Simulation summary

PET-OMat-S (machine-learned potential) run on Zr2Cu3Ga (space group R-3m) finished: stiffness matrix element C44 = 44.59 GPa, VRH Poisson's ratio = 0.306, longitudinal sound speed in the polycrystalline material = 4.853 km s⁻¹, speed of sound (shear waves, polycrystal) = 2.567 km s⁻¹, θ_D^el = 341.4 K
MACE-MPA-0 (machine-learned potential) run on trigonal Ni1 O6 Se1 Sr1 (space group No. 149) finished: stiffness matrix element C44 = 30.37 GPa, VRH Poisson's ratio = 0.316, longitudinal sound speed in the polycrystalline material = 5.876 km s⁻¹, speed of sound (shear waves, polycrystal) = 3.048 km s⁻¹, θ_D^el = 434.8 K
PET-OMat-S (machine-learned potential) run on trigonal Au1 In2 Pd1 (space group No. 164) finished: stiffness matrix element C44 = 25.21 GPa, VRH Poisson's ratio = 0.415
DFT (PBEsol) run on tetragonal Ag1 La1 O1 (space group No. 129) finished: stiffness matrix element C44 = 12.70 GPa, VRH Poisson's ratio = 0.339, longitudinal sound speed in the polycrystalline material = 3.730 km s⁻¹, speed of sound (shear waves, polycrystal) = 1.840 km s⁻¹, θ_D^el = 224.5 K
HSEsol run on cubic Ge1 Mn1 Rh1 Ti1 (space group No. 216) finished: stiffness matrix element C44 = 148.6 GPa, VRH Poisson's ratio = 0.255, longitudinal sound speed in the polycrystalline material = 6.913 km s⁻¹, speed of sound (shear waves, polycrystal) = 3.962 km s⁻¹, θ_D^el = 561.6 K
PET-MAD-S 1.6 (machine-learned potential) run on tetragonal F5 Fr2 Nb1 O1 (space group No. 107) finished: stiffness matrix element C44 = 1.78 GPa, VRH Poisson's ratio = 0.336, longitudinal sound speed in the polycrystalline material = 1.767 km s⁻¹, speed of sound (shear waves, polycrystal) = 0.878 km s⁻¹, θ_D^el = 101.8 K
DFT (PBEsol) run on cubic Rh1 Sn2 (space group No. 225) finished: stiffness matrix element C44 = 32.08 GPa, VRH Poisson's ratio = 0.364, longitudinal sound speed in the polycrystalline material = 4.230 km s⁻¹, speed of sound (shear waves, polycrystal) = 1.954 km s⁻¹, θ_D^el = 237.4 K
DFT (PBEsol) run on cubic Gd3 S1 Sc1 (space group No. 221) finished: stiffness matrix element C44 = 21.04 GPa, largest on-site spin moment = 7.037 Bohr magnetons, VRH Poisson's ratio = 0.270, longitudinal sound speed in the polycrystalline material = 3.901 km s⁻¹, speed of sound (shear waves, polycrystal) = 2.191 km s⁻¹, θ_D^el = 237.1 K
DFT-LDA run on rhombohedral ordered Mg0.5Hg0.5S (space group No. 166) finished: stiffness matrix element C44 = -21.80 GPa
Stillinger-Weber (force field) run on rhombohedral ordered Cd0.4Zn0.6S0.4Se0.6 (space group No. 160) finished: stiffness matrix element C44 = 31.42 GPa, VRH Poisson's ratio = 0.282, longitudinal sound speed in the polycrystalline material = 4.706 km s⁻¹, speed of sound (shear waves, polycrystal) = 2.593 km s⁻¹, θ_D^el = 300.3 K
SevenNet-0 (machine-learned potential) run on tetragonal Pt1 Ru2 W1 (space group No. 123) finished: stiffness matrix element C44 = 121.0 GPa, VRH Poisson's ratio = 0.382, longitudinal sound speed in the polycrystalline material = 5.174 km s⁻¹, speed of sound (shear waves, polycrystal) = 2.259 km s⁻¹, θ_D^el = 309.6 K
DFT-LDA run on cubic Ag1 Sc2 Sn1 (space group No. 225) finished: stiffness matrix element C44 = 59.12 GPa, VRH Poisson's ratio = 0.355